Computed values

| compound | case | functional | remark | result |
|---|---|---|---|---|
| M-phase (P21/c) HfO2 (001) film with 6 layers of metal ions and vacuum on both sides | 2×1 cell, bare, doped with 2 Y for Hf and 1 O vacancy per 53 Å² cell, dopants in the middle layers | LDA on r2SCAN+rVV10 geometries | not checked against measurements; the doped film is only metastable | solution energy (taking up bixbyite Y2O3 and giving off monoclinic HfO2) 0.768 eV per Y; magnitude of the change on doping in the vacuum-level step 0.14 eV |
| a free-standing (0001) film of 7 cation layers cut from α (corundum, R-3c) Al2O3 | indexed on a 4.8 × 4.8 × 13.0 Å cell, 2×2 cell, bare, doped with 1 Y for Al per 78 Å² cell, dopants in the outermost cation layer | r2SCAN+rVV10 | not checked against measurements | solution energy (taking up bixbyite Y2O3 and giving off corundum) 0.554 eV per Y; change on doping in the vacuum-level step (face near the dopants minus far face) -1.36 eV |